Crystal & Symmetry & Functional & Remark & CBM effective mass [mₑ] \\
\hline
tetragonal Cs2SnBr4I2 & #139 & r2SCAN meta-GGA & - & 0.36 \\
trigonal Ba3HfSnPbO9 & #156 & GGA-PBEsol & - & 0.25 \\
tetragonal ordered InP0.6Sb0.4 & #119 & r2SCAN meta-GGA & doubtful: the gap is so narrow that the bands may be inverted & 0.03 \\
RbLiTl2BrCl3 & Pm & EV93 & - & 0.94 \\
Ba2Mg2P2O & I4/mmm & mBEEF & - & 0.29 \\
triclinic Cu2Al2TeSeS2 & #1 & r2SCAN meta-GGA & - & 0.23 \\
Ba2AlNbO6 & P4/mmm & DFT-LDA & - & 0.40 \\
monoclinic SrZnAs & #12 & GGA-PBEsol & - & 0.46 \\
monoclinic ordered AlP0.8Sb0.2 & #8 & DFT-LDA & doubtful & 0.32 \\
trigonal HfP2O6F2 & #164 & TASK & doubtful & 1.06 \\
orthorhombic GaAl2PSb2 & #44 & r2SCAN meta-GGA & - & 0.20 \\
monoclinic Tl2In3Br3I2 & #12 & r2SCAN meta-GGA & - & 0.29 \\
trigonal CsPbBiF6 & #149 & TASK & - & 1.02 \\
monoclinic ScInAl2N4 & #12 & r2SCAN meta-GGA & - & 0.61 \\
monoclinic KRbLi2Cd2O4 & #8 & vdW-DF-cx & - & 0.28 \\
SiGeS2Se2 & P21 & HSE06+D3(BJ) & - & 0.78 \\
CdSb2 & Pna21 & r2SCAN meta-GGA & - & 0.13 \\
tetragonal ScGaAlN3 & #107 & r2SCAN meta-GGA & doubtful & 0.31 \\
cubic RbBaP & #216 & r2SCAN meta-GGA & - & 0.27 \\
hexagonal Ca3SeC3 & #187 & GGA-PBEsol & - & 1.16 \\
monoclinic ZrPt2S6 & #12 & DFT-LDA & doubtful & 0.78 \\
trigonal MgCd3Hg2S6 & #156 & r2SCAN meta-GGA & - & 0.13 \\
triclinic Al4Te3SeAt4 & #1 & TASK & doubtful & 0.40 \\
rhombohedral Ca4P2ClI & #166 & r2SCAN+D3(BJ)-ATM & - & 0.47 \\